Formula, Space group, Theory, Result
MnSe₂O₅, C2/c, r²SCAN+U, hole effective mass m_h* at 30° from the (100) normal 2.0 m_e; m* of holes at 30° from the c-axis 5.2 m_e; m_h* (∥ b) 31 m_e
K₃Ca₂NpO₆, C2/m, r2SCAN, m*_h (17° off [101̄]) 18 m_e; m*_h (13° off [101]) 24 m_e
(NH₄)₂BeF₄, Pnma, r²SCAN+rVV10, effective mass of holes in the a direction 12 m_e; m_h* along c 47 m_e
GaRhO₃, Cmc2₁, r²SCAN+rVV10, m_h* along c 1.2 m_e; effective mass of holes in the a direction 2.7 m_e; m_h* (∥ b) 18 m_e
Cs2NpPu2S6, C2/m, r²SCAN+rVV10, m_h* (∥ b) 8.4 m_e; effective mass of holes in the a direction 18 m_e
C₁₅H₁₉ClO₃, P1̄, r²SCAN+rVV10, m*_h (2° off [101]) 36 m_e
C30H40CoN6, P-1, r²SCAN+rVV10, m*_h (4° off [011]) 47 m_e
CuC₆O₄N₈H₄, P1̄, r²SCAN+rVV10, effective mass of holes at 2° to the a-axis 4.7 m_e; hole mass m_h at 17° off the b-axis 7.4 m_e; m_h at 7° to the (001) plane normal 32 m_e
KY2CuS4, Cmcm, r2SCAN, effective mass of holes in the a direction 0.44 m_e; m_h* along c 1.5 m_e; m_h* (∥ b) 5.8 m_e
KTl₂Np₃O₁₂, R3̄m, r2SCAN, ab-plane hole mass 1.9 m_e; m_h* along c 2.0 m_e
FePO₄, Pc, r²SCAN+U, m_h* (∥ b) 6.1 m_e; m*_h (10° off [101]) 15 m_e
AcBiOSe₂, P4/nmm, r²SCAN+rVV10, ab-plane hole mass 1.0 m_e; m_h* along c 20 m_e